Calculated properties

Crystal  Symmetry  Case  Method  Result
tetragonal In1 Sn1  P4/mmm, tetragonal  -  SCAN  resistivity times mean free path, ρλ (along c) 8.665 10⁻¹⁶ Ω m²
Hf4Zr  I4/m  -  DFT-r2SCAN  resistivity times mean free path, ρλ (along c) 9.887 10⁻¹⁶ Ω m²
tetragonal Ge1 Si1 Ta2 V2  P4mm, tetragonal  -  DFT-PBEsol  resistivity times mean free path, ρλ (along c) 14.30 10⁻¹⁶ Ω m²
Y3InN  Pm-3m  +2.25% biaxial strain in the (001) plane  DFT-r2SCAN  resistivity times mean free path, ρλ (along c) 24.72 10⁻¹⁶ Ω m²; energy relative to the unstrained cell 13.74 meV/atom; mean in-plane stress, positive in tension 4.165 GPa
hexagonal Cu1 Ge1 Hf1  P63/mmc, hexagonal  -  DFT-r2SCAN  resistivity times mean free path, ρλ (along c) 10.32 10⁻¹⁶ Ω m²
rhombohedral Au1 Cd2 Ga1  R3m, rhombohedral  -  DFT-PBEsol  resistivity times mean free path, ρλ (along c) 10.85 10⁻¹⁶ Ω m²
hexagonal Ga3 La1 Pd2  P6/mmm, hexagonal  lattice parameters set to LaCu2Ga3 values  DFT-PBEsol  resistivity times mean free path, ρλ (along c) 13.21 10⁻¹⁶ Ω m²
tetragonal C3 Hf1 Nb1 Ti1  I4mm, tetragonal  -  DFT-r2SCAN  resistivity times mean free path, ρλ (along c) 12.13 10⁻¹⁶ Ω m²
Co2AgAl3  P4/mmm  -  vdW-DF2  resistivity times mean free path, ρλ (along c) 10.75 10⁻¹⁶ Ω m²
tetragonal Al3 Ir2 Rh1  P4/mmm, tetragonal  -  DFT-r2SCAN  resistivity times mean free path, ρλ (along c) 25.95 10⁻¹⁶ Ω m²
Mo5Ru  P4/mmm  -  DFT-r2SCAN  resistivity times mean free path, ρλ (along c) 10.73 10⁻¹⁶ Ω m²
hexagonal Ag2 As1 Ba2 Sn1  P-6m2, hexagonal  -  DFT-r2SCAN  resistivity times mean free path, ρλ (along c) 366.2 10⁻¹⁶ Ω m²